transition-state theory on optB88-vdW//r²SCAN+rVV10 run on Si(100)-(2×1), with one H on each dimer atom, carrying the product of Mo(MeCp)(CO)2(NO) → Mo(MeCp)(CO)(NO)* + CO, reaction MoH(MeCp)(CO)(NO)* + H2 → MoH2(CO)(NO)* + MeCpH, 1.18 nm² cell, gas at 10 Pa (remark: not checked against measurements; other bonds change too) finished: kB T² d ln k_des/dT for the gaseous product at 250 °C = 1.75 eV, log10 of the desorption rate constant of the gaseous product in s⁻¹ at 250 °C = 1.2
transition-state theory on HSE06-D3(BJ)//r²SCAN+rVV10 run on a-HfO₂ (6.7 OH/nm²), reaction O-H* + SiCl4 → O-SiCl3* + HCl, 1.19 nm² cell, gas at 10 Pa (remark: not checked against measurements; one patch of a glass that a learned potential made) finished: kB T² d ln k_des/dT for the gaseous product at 250 °C = 0.27 eV, log10 of the desorption rate constant of the gaseous product in s⁻¹ at 250 °C = 12.3
transition-state theory on optB88-vdW//r²SCAN+rVV10 run on OH-covered wurtzite CoO(0001) (5.7 bridging OH/nm²) as a model for the native oxide on Co, reaction Mo(cht)(CO)3 → C10H7MoO3* + H* (by C-H scission, and then H2O leaves to the gas, taking the surface's OH with it; Mo(cht)(CO)3 = tricarbonyl(cycloheptatriene)molybdenum), 1.40 nm² cell, gas at 10 Pa (remark: not checked against measurements; this method nearly closes the oxide's gap) finished: kB T² d ln k_des/dT for the gaseous product at 250 °C = 0.74 eV, log10 of the desorption rate constant of the gaseous product in s⁻¹ at 250 °C = 9.2
transition-state theory on optB88-vdW//r²SCAN+rVV10 run on amorphous SiO2 with 4.1 OH per nm², reaction O-H* + Mo(MeCp)(CO)2(NO) → O-Mo(CO)2(NO)* + MeCpH (Mo(MeCp)(CO)2(NO) = dicarbonyl(methylcyclopentadienyl)(nitrosyl)molybdenum) at a full inhibitor layer of (dimethylamino)trimethylsilane (bound by SiMe3(NMe2) + H* → SiC3H9* + C2H7N; 2.8 per nm²), less one molecule per cell,, 1.45 nm² cell, gas at 10 Pa (remark: not checked against measurements; includes a rearrangement of the surface; one patch of a glass that a learned potential made; the slab has a lower form; with estimated vibrations) finished: kB T² d ln k_des/dT for the gaseous product at 250 °C = 0.83 eV, log10 of the desorption rate constant of the gaseous product in s⁻¹ at 250 °C = 9.6
transition-state theory on r²SCAN+rVV10 run on amorphous Ta₂O₅ with 4.7 OH per nm², functionalized through O-H* + Ru(dmpd)2 → O-Ru(dmpd)* + Hdmpd, dmpd = dimethylpentadienyl, reaction Ru(dmpd)* + H2 → RuH* + Hdmpd, 1.27 nm² cell, gas at 10 Pa (remark: not checked against measurements; one patch of a glass that a learned potential made; the precursor's own reaction is doubtful; the reference surface relaxed to a lower form; the slab has a lower form) finished: kB T² d ln k_des/dT for the gaseous product at 250 °C = 3.21 eV, log10 of the prefactor of desorption of the gaseous product in s⁻¹ at 250 °C = 20.2, log10 of the desorption rate constant of the gaseous product in s⁻¹ at 250 °C = -10.7
transition-state theory on rev-vdW-DF2//r²SCAN+rVV10 run on amorphous Si3N4 with 4.3 NH2 and 4.3 NH per nm², reaction N-H* + Rh(acac)3 → N-Rh(acac)2* + Hacac (Rh(acac)3 = tris(acetylacetonato)rhodium), 2.33 nm² cell, gas at 10 Pa (remark: not checked against measurements; its edge-sharing tetrahedra may be unusually reactive; one patch of a glass that a learned potential made; the slab has a lower form) finished: kB T² d ln k_des/dT for the gaseous product at 250 °C = 0.98 eV, log10 of the desorption rate constant of the gaseous product in s⁻¹ at 250 °C = 9.9
transition-state theory on HSE06-D3(BJ)//r²SCAN+rVV10 run on model native oxide of W: a-WO₃, 4.1 OH nm⁻², reaction O-H* + MoO2Cl2 → O-MoO2Cl* + HCl at a full inhibitor layer of butylphosphonic acid (bound by BuPO3H2 + OH* → PC4H10O3* + H2O; 1.4 per nm²), 1.46 nm² cell, gas at 10 Pa (remark: not checked against measurements; one patch of a glass that a learned potential made; with estimated vibrations) finished: kB T² d ln k_des/dT for the gaseous product at 400 °C = 0.35 eV, log10 of the desorption rate constant of the gaseous product in s⁻¹ at 400 °C = 13.1
transition-state theory on optB88-vdW//r²SCAN+rVV10 run on amorphous Si2N2O with 1.7 NH2, 3.4 OH and 3.4 NH per nm², reaction N-H* + MoCl5 → N-MoCl4* + HCl, 1.18 nm² cell, gas at 10 Pa (remark: not checked against measurements; its edge-sharing tetrahedra may be unusually reactive; one patch of a glass that a learned potential made; the adsorbed by-product has given its proton to another atom; the slab has a lower form; with estimated vibrations) finished: kB T² d ln k_des/dT for the gaseous product at 250 °C = 0.78 eV, log10 of the desorption rate constant of the gaseous product in s⁻¹ at 250 °C = 5.5
transition-state theory on rev-vdW-DF2//r²SCAN+rVV10 run on bare Mo(110) surface, reaction [O]* + Mo(CO)6 → [O]Mo(CO)5* + CO at a full inhibitor layer of acetic acid (bound by AcOH → C2H3O* + O* + ½ H2; 3.9 per nm²), 1.54 nm² cell, gas at 10 Pa (remark: not checked against measurements; with estimated vibrations) finished: kB T² d ln k_des/dT for the gaseous product at 250 °C = 1.14 eV, log10 of the desorption rate constant of the gaseous product in s⁻¹ at 250 °C = 8.0
transition-state theory on optB88-vdW//r²SCAN+rVV10 run on Cu(100)(c(2×2))-Cl with Cl at θ = 0.5 in hollow sites of fourfold coordination, reaction Ru(tmm)(CO)3 → Ru(tmm)(CO)2* + CO* (and then CO leaves to the gas; Ru(tmm)(CO)3 = tricarbonyl(trimethylenemethane)ruthenium), 1.01 nm² cell, gas at 10 Pa (remark: not checked against measurements) finished: kB T² d ln k_des/dT for the gaseous product at 250 °C = 0.60 eV, log10 of the desorption rate constant of the gaseous product in s⁻¹ at 250 °C = 9.9
transition-state theory on optB88-vdW//r²SCAN+rVV10 run on AlN(0001), with NH2 on three in four of the top Al atoms and NH3 on the rest, carrying the product of N-H* + MoO2(acac)2 → N-MoO(OH)(acac)2*, reaction MoO(OH)(acac)2* + H2 → MoHO(OH)(acac)* + Hacac, 1.00 nm² cell, gas at 10 Pa (remark: not checked against measurements; the polar slab has an unscreened field; the precursor's own reaction is doubtful; with estimated vibrations) finished: kB T² d ln k_des/dT for the gaseous product at 250 °C = 0.98 eV, log10 of the desorption rate constant of the gaseous product in s⁻¹ at 250 °C = 7.7
transition-state theory on rev-vdW-DF2//r²SCAN+rVV10 run on TiN(111), with a full layer of O in the places of the next N, and H on one O in three, carrying the product of O-H* + Mo(MeCp)(CO)2(NO) → O-Mo(CO)2(NO)* + MeCpH, reaction Mo(CO)2(NO)* + H2 → Mo(CO)(NO)(H2)* + CO, 0.93 nm² cell, gas at 10 Pa (remark: not checked against measurements) finished: kB T² d ln k_des/dT for the gaseous product at 250 °C = 0.11 eV, log10 of the desorption rate constant of the gaseous product in s⁻¹ at 250 °C = 12.8